Simulation summary

Tb5MgIn3 (P63/mcm) / r2SCAN (remark: 4f moments left out; the magnetic order is undecided) / net spin moment 0.12 μB/atom
Mg2NCl (R-3m) / r2SCAN / net spin moment 0.00 μB/atom
BaMn2O(PO4)2 (Pnma) / r²SCAN+U / net spin moment 0.00 μB/atom
Os2Al3 (I4/mmm) / r2SCAN / net spin moment 0.00 μB/atom
Ni2PdSi (Cmcm) / r2SCAN / net spin moment 0.00 μB/atom
L10 MnPd (P4/mmm) / r2SCAN / net spin moment 0.00 μB/atom
CsNaAg2Te2 (P-3m1) / r²SCAN+rVV10 / net spin moment 0.00 μB/atom
CaV2O6 (C2/m) / r2SCAN / net spin moment 0.00 μB/atom
SrTi2As2O (P4/mmm) / PBEsol / net spin moment 0.00 μB/atom
AgZn2InTe4 (I-4) / r²SCAN+rVV10 / net spin moment 0.00 μB/atom
hexagonal La2O3 (P-3m1) / r2SCAN / net spin moment 0.00 μB/atom
Ca3MoO6 (P21/c) / HSE06 / net spin moment 0.00 μB/atom
GaAl2Te3 (C2/m) / r²SCAN+D4 / net spin moment 0.00 μB/atom
Ti4Al2CN (P-3m1) / r2SCAN / net spin moment 0.00 μB/atom
Hf2ZrN4 (C2/m) / r2SCAN / net spin moment 0.00 μB/atom
sigma-phase Ta2Al / r2SCAN / net spin moment 0.00 μB/atom
Ba6Pt2Zn (P-31m) / r2SCAN / net spin moment 0.01 μB/atom
MgSnAsP (I212121) / r²SCANh / net spin moment 0.00 μB/atom
LiSr3Al (Cmcm) / r²SCAN+rVV10 / net spin moment 0.00 μB/atom
LiMg3Zn (Cmcm) / r2SCAN / net spin moment 0.00 μB/atom
NaLa6OsI12 (R-3) / HSE06 / net spin moment 0.00 μB/atom
In3SbS6 (P21/m) / r²SCAN+rVV10 / net spin moment 0.00 μB/atom
CoGa2Al6 (P-62m) / r2SCAN / net spin moment 0.00 μB/atom
GaSiO3 (P-31m) / r²SCANh / net spin moment 0.00 μB/atom
orthorhombic PrGaO3 / r2SCAN (remark: 4f moments left out) / net spin moment 0.00 μB/atom
chalcopyrite CdSnP2 (I-42d) / r²SCANh / net spin moment 0.00 μB/atom
CsLiZnTe2 (I-4m2) / r²SCAN+rVV10 / net spin moment 0.00 μB/atom
Ru2CuAl3 (P-3m1) / r2SCAN / net spin moment 0.00 μB/atom
HfAl2 (Fd-3m) / r2SCAN / net spin moment 0.00 μB/atom
B2 PdIn / r2SCAN / net spin moment 0.00 μB/atom
InAsO3 (R3m) / HSEsol / net spin moment 0.00 μB/atom
NaLiMgGe (F-43m) / r²SCAN+rVV10 / net spin moment 0.00 μB/atom